With RPBE, we obtain for diffusion of Cl along the Σ11 (113)[1-10] symmetric tilt GB in fcc Au (remark: the same calculation in r2SCAN missed its lab check) a solute segregation energy from the preferred site in bulk gold (negative for binding) of -0.33 eV.